First-principles data

Within r2SCAN+rVV10, an N atom (bonded to 2 C and Mo, and to Hf of the surface; one of 2 alike) of intact adsorbed Mo(NtBu)2(NMe2)2 on hydroxylated monoclinic HfO2(-111), with 2.3 terminal OH and 2.3 bridging OH per nm² (coverage 0.57 per nm²) is found to have a minimum N–C bond length of 1.46 Å, a maximum bond distance r_max(N–C) of 1.47 Å, a bonded N–Mo distance of 2.13 Å, an interatomic distance of the N-Hf bond (adsorbate to substrate) of 2.48 Å and a vertical distance above the highest heavy atom of the adsorbate-free surface of 0.7 Å.